Crystal; Symmetry; Case; Functional; Remark; Maximum zone-center phonon frequency (no LO-TO splitting) [1/cm]
As2Se3; C2/m, no. 12; +1% biaxial strain in the (100) plane; PBE+D3(BJ); without LO-TO splitting; 238